Calculated properties

When Ti$_2$Pd$_3$ (Cmcm) is calculated with PBEsol, the electronic DOS in a window of about ±0.2 eV centered on the Fermi energy is 0.805 states/eV per atom.

We ran vdW-DF-C09 on a (100) slab of D022 NbNi$_3$ (5.4 Å film) and found that its electronic DOS in a window of about ±0.2 eV centered on the Fermi energy is 1.142 states/eV per atom.

We ran PBE on the (110) surface of B2 RuAl (Pm-3m) (6.4 Å film) and found that its electronic DOS in a window of about ±0.2 eV centered on the Fermi energy is 0.986 states/eV per atom.

When a (111)-oriented slab of AuGa$_2$ (about 7 Å thick) is calculated with r2SCAN, the electronic DOS in a window of about ±0.2 eV centered on the Fermi energy is 0.396 states/eV per atom.

When BaPtSi3 (I4mm) is calculated with AM05, the electronic DOS in a window of about ±0.2 eV centered on the Fermi energy is 0.326 states/eV per atom.

We ran PBEsol on a (111) slab of wolfram (4.6 Å film) (remark: doubtful) and found that its electronic DOS in a window of about ±0.2 eV centered on the Fermi energy is 0.584 states/eV per atom.

We ran PBEsol on a (100) slab of platinum digermanide (Pnnm) (5.8 Å film) and found that its electronic DOS in a window of about ±0.2 eV centered on the Fermi energy is 0.620 states/eV per atom.

When a (100)-oriented slab of tungsten(IV) oxide (about 10 Å thick, with Se for the outermost O) is calculated with PBE, the electronic DOS in a window of about ±0.2 eV centered on the Fermi energy is 0.447 states/eV per atom.

When a (100) slab of MnP-type cobalt monophosphide (10.0 Å film) is calculated with LDA, the electronic DOS in a window of about ±0.2 eV centered on the Fermi energy is 0.592 states/eV per atom.

We ran PBE on a (311)-oriented slab of gold (about 9 Å thick, with Ag for the outermost Au) and found that its electronic DOS in a window of about ±0.2 eV centered on the Fermi energy is 0.317 states/eV per atom.

We ran optB88-vdW on the (100) surface of Nb2Mo3 (C2/m) (13.0 Å film) and found that its electronic DOS in a window of about ±0.2 eV centered on the Fermi energy is 0.739 states/eV per atom.

When a (100) film of W4Mo (about 13 Å thick ({211} on the underlying cubic axes), with Ru for the outermost W) is calculated with WC, the electronic DOS in a window of about ±0.2 eV centered on the Fermi energy is 0.918 states/eV per atom.